Computed values

## Cd₅MgO₆ (Cm)
GGA-PBE results
ΔH_f: -1.3 eV per atom

## Ni₂CuO₄ (Fd-3m), +1.6% biaxial strain in the (001) plane, other dimensions held
GGA-PBEsol results
nearest-neighbor distance averaged over all atoms: 1.931 Å
shortest O–X distance (X in the first shell): 1.925 Å
maximum first-shell bond length around oxygen: 1.966 Å

## rock-salt lead(II) selenide
GGA-PBE results
density: 7.942 g/cm^3
nearest-neighbor distance averaged over all atoms: 3.104 Å
lattice parameter a: 6.209 Å
mean distance between the lead site and the 6 closest atoms: 3.104 Å
observed: density 8.1 g/cm³ (300 K), a = 6.122 Å (cubic)

## ordered Cd₀.₂₅Zn₀.₇₅O (Amm2), +0.5% biaxial strain in the (001) plane
PET-OMAD-S (machine-learned potential) results
volume per atom: 13 Å³/atom

## CuCo (P6₃/mmc)
AM05 results
magnetization M: 0.8 μ_B/atom

## ZnTe (zinc telluride), +3% biaxial strain in the (001) plane, other dimensions held
GGA-PBE results
calculated lowest direct band-gap energy E_dir: 0.663 eV
observed: unstrained ZnTe (F-43m): band gap 2.28 eV (298 K)

## AlGa₂As₂Sb (Imm2)
r2SCAN meta-GGA results
calculated electronic band gap: 0.8 eV

## NbHfO₄ (Pc)
GGA-PBEsol results
density of states N(E) averaged over approximately E_F ± 0.4 eV: 0.417 states/eV per atom